First-principles data

RbMgCuTe2 (#119) / r²SCAN / mean electron effective mass 0.20 m_e
PbMg2Se2Te (#71), uniaxially strained by +2.25% along [001] / HSE06 / mean electron effective mass 0.30 m_e